DFT results

At the r2SCAN level, the O interstitial at the coincidence interface between tetragonal MoSi₂(110) and Ta-terminated TaN(0001) (WC structure) (most stable site, solute coverage 1 atom per 0.71 nm², 4:9 coincidence cell, 0.1° rotation, TaN strained 2.8% and 2.5%) (remark: an idealized interface, with no sites tried inside the TaN) shows a shortest O-Ta distance from the solute of 2.03 Å, a shortest O-Mo distance from the solute of 2.13 Å, a shortest O-Si distance from the solute of 2.49 Å, a shortest O-N distance from the solute of 2.71 Å, a Bader charge of the O solute of -1.29 e and a Voronoi volume of the O solute of 10.6 Å³.